{"formula": "amorphous SiO2 with 1.4 free OH per nm²", "case": "ligand transfer O* + TaF5 → O-TaF4* + F*, which hands F to a top Si atom (originally bonded to 4 O), 1.45 nm² cell", "xc": "RPBE//r²SCAN+rVV10", "remark": "not checked against measurements; one patch of a glass that a learned potential made; the site is in a strained three-membered ring; the surface is metastable, as it has a lower form", "reactant adsorption energy before reaction (negative means binding) [eV]": -0.19, "energy of reaction at the most stable site found, referenced to the separated reactants [eV]": -1.23}